At the PBEsol ΔSCF on r²SCAN+rVV10 geometries level, an F atom (bonded to Ti of the surface; one of 3 alike) of reacted ClF3 (split into Cl (on Ti) and 3 × F (on Ti)) on pristine C54 TiSi2(001) (surface coverage 0.64 nm⁻²) (remark: not checked against measurements; the thin slab distorts; the surface is metastable, as it has a lower form; other products may be lower) shows a core-level F 1s binding-energy shift (relative to F bonded to Cl in gaseous ClF3, the mean over its unlike such atoms, after adding the adsorbate-free surface's work function) of -5.57 eV.